monoclinic Be₂Se₂Te₃Zn₃ in Cm; revPBE; directional harmonic mean hole mass ⟨1/mh*⟩⁻¹ 0.288 m_e
monoclinic ordered Hf₀.₅Zr₀.₅PCl in Pm, 2D sheet, 1 layer; PBE+D3(BJ) (remark: doubtful); electron effective mass 4.27 m_e
orthorhombic Au₃S₂TaTe₂ in Cmm2, Bi dopant on a S site (BiS), under -0.8% of biaxial strain in the (010) plane (on the ordered crystal's own axes), 25% Bi; DFT-LDA; unit-cell parameter a 8.106 Å; b-axis length 8.768 Å; lattice parameter c 5.881 Å; average distance from the impurity site to the 4 nearest atoms 2.780 Å; change in average atomic volume 0.208 %
monoclinic hafnium(IV) oxide in P2₁/c, neutral missing O atom (VO) (3-fold site), 24-atom cell, Hf-rich; MACE-MPA-0 (machine-learned potential); defect formation enthalpy ΔHf 0.59 eV
Cd4SeTe3 in P3m1; HSE06@PBE; theoretical largest Eg near the Fermi energy 0.951 eV; theoretical HOMO-LUMO gap 0.951 eV
Ta3Ge2Si4 in C2, neutral Ge-on-Ta antisite (10-fold site), 27-atom cell; DFT (PBEsol); near-Fermi-level density of states (DOS, window half-width ≈ 0.4 eV) 0.324 states/eV per atom
(112̄0) rhombohedral S₂TlY surface in R3̄m, 5.9 Å film; r2SCAN meta-GGA; CBM depth below vacuum 3.12 eV
Ta2SeS3 in P3m1; PBE+D3(BJ); theoretical band gap 0.00 eV
tetragonal Ge₄Pt in P4/nbm; PET-MAD-S 1.6 (machine-learned potential); frequency of the lowest Γ-point optical mode (negative values denote imaginary frequencies) 17.10 cm^-1
(100) orthorhombic RuSeTe surface in Pmn2₁, 5.9 Å film; optB86b-vdW; electron work function 4.95 eV
monoclinic HfSe₄Sn in C2/m; DFT-LDA; near-Fermi-level density of states (DOS, window half-width ≈ 0.2 eV) 0.256 states/eV per atom
cubic ordered Ge₀.₁₂₅Sn₀.₈₇₅ in P4̄3m, P dopant on a Ge site (PGe), 1 in 4; DFT (PBEsol); near-Fermi-level density of states (DOS, window half-width ≈ 0.4 eV) 0.141 states/eV per atom
Sn2CGe in Cm, Ga substituting for Sn (next to 1 C), 1 in 18; DFT (PBE); unit-cell parameter a 13.05 Å; b-axis length 3.894 Å; lattice parameter c 11.47 Å; ⟨dNN⟩ at the dopant site 2.039 Å; change in average atomic volume -1.628 %
trigonal AlInN₃Y in P3m1, Zn dopant on an Al site (ZnAl), 1 in 9; r2SCAN meta-GGA; substitution energy E_sub 3.40 eV
orthorhombic cupric telluride, 2D sheet, 2 layers; r2SCAN+D4; near-Fermi-level density of states (DOS, window half-width ≈ 0.2 eV) 0.351 states/eV per atom
(0001) rhombohedral C₂Zr₃ surface in R3̄c, 8.0 Å film; DFT (PBEsol); electron work function 4.50 eV